DFT results

Hf3Pt2FeAl3 (P-62m) | optB88-vdW | spin polarisation near the Fermi level: 0.24 % | largest spin moment on one atom: 0.930 μB
Co2Ga2Se5 (P-3m1), at 4.5 GPa | optB88-vdW | spin polarisation near the Fermi level: 54.93 % | largest spin moment on one atom: 0.959 μB